First-principles data

SrPb3O4 (Cmmm) | PBEsol | bulk modulus B0: 98 GPa